Calculated properties

We ran r2SCAN shifted to the HSE06 gap on KDP-type ammonium dihydrogen arsenate and found that its refractive index perpendicular to the c axis at 589 nm is 1.61 and its index of refraction along c at a wavelength of 589 nm is 1.53. In the lab, it shows a refractive index of 1.577 (tetragonal, at 589 nm, in the basal plane) and a refractive index of 1.5296 (tetragonal, at 486 nm, along c).

When monoclinic C4H2N3O4Rb [P2_1/c, no. 14] is calculated with r2SCAN+rVV10 shifted to the HSE06 gap, the refractive index n for 589 nm light polarised at 36° to the c axis is 1.48, the refractive index nb at 589 nm is 1.83 and the refractive index at 589 nm in a direction 42° from the a axis is 1.88.

We ran r2SCAN shifted to the HSE06 gap with spin–orbit coupling on orthorhombic Fr2ZnGe [Cmcm, no. 63] and found that its real part of the refractive index for E ∥ a at 589 nm is 3.13, its refractive index nb at 589 nm is 3.88 and its index of refraction along c at a wavelength of 589 nm is 3.85.

When orthorhombic Al4CO4 (aluminum tetraoxycarbide) [Cmc2_1, no. 36] is calculated with r2SCAN shifted to the HSE06 gap, the real part of the refractive index for E ∥ a at 589 nm is 1.78, the refractive index nb at 589 nm is 1.76 and the index of refraction along c at a wavelength of 589 nm is 1.78. Experimentally, Al4CO4 (orthorhombic) has a refractive index of 1.985 (at 589 nm, least principal value) and a refractive index of 2.01 (at 589 nm, greatest principal value).

We ran r2SCAN shifted to the HSE06 gap with spin–orbit coupling on tetragonal FrPb2F5 [I4/mmm, no. 139] and found that its refractive index perpendicular to the c axis at 589 nm is 1.92 and its index of refraction along c at a wavelength of 589 nm is 1.84.

We ran r2SCAN shifted to the HSE06 gap on hexagonal Ba3(BO3)(PO4) [P6_3mc, no. 186] and found that its refractive index perpendicular to the c axis at 589 nm is 1.73 and its index of refraction along c at a wavelength of 589 nm is 1.72.

We ran r2SCAN shifted to the HSE06 gap with spin–orbit coupling on bismuthinite (bismuth sulfide) [Pnma, no. 62] and found that its real part of the refractive index for E ∥ a at 589 nm is 4.11, its refractive index nb at 589 nm is 5.08 and its index of refraction along c at a wavelength of 589 nm is 4.78.

We ran r2SCAN shifted to the HSE06 gap on trigonal AcAlIrO6 [P312, no. 149] and found that its refractive index perpendicular to the c axis at 589 nm is 2.92 and its index of refraction along c at a wavelength of 589 nm is 2.64.

When monoclinic NiRe2O8 (nickel perrhenate) [C2/m, no. 12] is calculated with r2SCAN+U+rVV10 shifted to the HSE06 gap, the refractive index n for 589 nm light polarised at 42° to the c axis is 2.09, the refractive index nb at 589 nm is 2.11 and the refractive index at 589 nm in a direction 43° from the a axis is 2.11.

When CdTe [P63/m] is calculated with r2SCAN+rVV10 shifted to the HSE06 gap, the refractive index perpendicular to the c axis at 589 nm is 2.82 and the index of refraction along c at a wavelength of 589 nm is 2.79. Measurements on CdTe (F-43m) find a refractive index of 2.69 (at 10000 nm, 298 K) and a refractive index of 2.7 (at 3000 nm).

When monoclinic Na2CaNpO4 [P2/m, no. 10] is calculated with r2SCAN shifted to the HSE06 gap, the refractive index at 589 nm in a direction 37° from the a axis is 1.77, the refractive index n for 589 nm light polarised at 17° to the c axis is 1.89 and the refractive index nb at 589 nm is 1.93.

When BiSeCl [Pnma] is calculated with r2SCAN shifted to the HSE06 gap with spin–orbit coupling, the real part of the refractive index for E ∥ a at 589 nm is 3.35, the refractive index nb at 589 nm is 3.98 and the index of refraction along c at a wavelength of 589 nm is 3.45.

When monoclinic Rb3AcU2Te6 [C2/m, no. 12] is calculated with r2SCAN+rVV10 shifted to the HSE06 gap, the refractive index nb at 589 nm is 2.26, the refractive index at 589 nm in a direction 3° from the a axis is 2.27 and the refractive index at 589 nm for light polarized nearly perpendicular to the ab plane is 2.30.

We ran r2SCAN+rVV10 shifted to the HSE06 gap on RbLiThSe3 [Cmcm] and found that its real part of the refractive index for E ∥ a at 589 nm is 2.52, its refractive index nb at 589 nm is 2.29 and its index of refraction along c at a wavelength of 589 nm is 2.45.

We ran r2SCAN+U shifted to the HSE06 gap on MgNi2IrO6 [R3] and found that its refractive index perpendicular to the c axis at 589 nm is 2.60 and its index of refraction along c at a wavelength of 589 nm is 2.40.

We ran r2SCAN+U shifted to the HSE06 gap on trigonal InCrWO6 [P-31c, no. 163] and found that its refractive index perpendicular to the c axis at 589 nm is 2.34 and its index of refraction along c at a wavelength of 589 nm is 2.21.

When monoclinic SrCuNiF6 [C2, no. 5] is calculated with r2SCAN+U shifted to the HSE06 gap, the refractive index n for 589 nm light polarised at 41° to the c axis is 1.43, the refractive index at 589 nm in a direction 44° from the a axis is 1.46 and the refractive index nb at 589 nm is 1.47.

When rhombohedral ScAlO3 (scandium aluminate) [R-3, no. 148] is calculated with r2SCAN shifted to the HSE06 gap, the refractive index perpendicular to the c axis at 589 nm is 1.92 and the index of refraction along c at a wavelength of 589 nm is 1.88.

When Bi2O2Se [I4/mmm] is calculated with r2SCAN shifted to the HSE06 gap with spin–orbit coupling, the refractive index perpendicular to the c axis at 589 nm is 4.55 and the index of refraction along c at a wavelength of 589 nm is 3.77.

When monoclinic BaSnGeO5 [C2/c, no. 15] is calculated with r2SCAN shifted to the HSE06 gap, the refractive index at 589 nm in a direction 11° from the a axis is 1.85, the refractive index n for 589 nm light polarised at 35° to the c axis is 1.87 and the refractive index nb at 589 nm is 1.89.

When geigerite Mn5(HAsO4)2(AsO4)2·10H2O is calculated with r2SCAN+U shifted to the HSE06 gap, the refractive index n for 589 nm light polarised at 34° to the c axis is 1.64, the refractive index at 589 nm in a direction 39° from the b axis is 1.65 and the refractive index at 589 nm in a direction 7° from the a axis is 1.68.

We ran r2SCAN+rVV10 shifted to the HSE06 gap on tetragonal CsBa2SnS4Cl [I4/mcm, no. 140] and found that its refractive index perpendicular to the c axis at 589 nm is 2.14 and its index of refraction along c at a wavelength of 589 nm is 2.25.

When triclinic YBi7Ti6O24 [P1, no. 1] is calculated with r2SCAN shifted to the HSE06 gap, the refractive index nb at 589 nm is 2.39, the refractive index at 589 nm for light polarized nearly perpendicular to the ab plane is 2.41 and the refractive index at 589 nm in a direction 4° from the a axis is 2.45.

When monoclinic C8H4Cu3N7 [C2/c, no. 15] is calculated with r2SCAN+rVV10 shifted to the HSE06 gap, the real part of the refractive index for E ∥ a at 589 nm is 1.84, the index of refraction at 589 nm for light polarized perpendicular to the ab-plane is 2.20 and the refractive index nb at 589 nm is 2.23.

When RbBiBr4 [C2/c] is calculated with r2SCAN+rVV10 shifted to the HSE06 gap, the refractive index n for 589 nm light polarised at 31° to the c axis is 2.04, the refractive index at 589 nm in a direction 49° from the a axis is 2.08 and the refractive index nb at 589 nm is 2.09.

When triclinic SrBi6O4(PO4)4 [P-1, no. 2] is calculated with r2SCAN shifted to the HSE06 gap, the refractive index at 589 nm in a direction 31° from the b axis is 2.02, the refractive index n for 589 nm light polarised at 61° to the c axis is 2.07 and the refractive index n for 589 nm light polarised at 33° to the c axis is 2.07.

When AuCrS2 [R3m] is calculated with r2SCAN shifted to the HSE06 gap, the refractive index perpendicular to the c axis at 589 nm is 3.76 and the index of refraction along c at a wavelength of 589 nm is 4.40.

We ran r2SCAN+U shifted to the HSE06 gap on monoclinic Na4Ni3Sb2O10 [C2/m, no. 12] and found that its index of refraction at 589 nm for light polarized perpendicular to the ab-plane is 1.79, its refractive index nb at 589 nm is 1.90 and its real part of the refractive index for E ∥ a at 589 nm is 1.91.

We ran r2SCAN shifted to the HSE06 gap on trigonal LaCuZnP2 [P3m1, no. 156] and found that its refractive index perpendicular to the c axis at 589 nm is 4.31 and its index of refraction along c at a wavelength of 589 nm is 3.92.

We ran r2SCAN shifted to the HSE06 gap on hexagonal La2O3 [P-3m1] and found that its refractive index perpendicular to the c axis at 589 nm is 2.08 and its index of refraction along c at a wavelength of 589 nm is 2.06. Experiment gives La2O3 (P-3m1) a refractive index of 2.

We ran r2SCAN+U+rVV10 shifted to the HSE06 gap on RbLiCoCl4 [P21/m] and found that its refractive index nb at 589 nm is 1.68, its refractive index at 589 nm in a direction 13° from the a axis is 1.70 and its refractive index n for 589 nm light polarised at 26° to the c axis is 1.70.

We ran r2SCAN shifted to the HSE06 gap with spin–orbit coupling on trigonal BiCuP2Se6 [P-31c, no. 163] and found that its refractive index perpendicular to the c axis at 589 nm is 3.72 and its index of refraction along c at a wavelength of 589 nm is 2.92.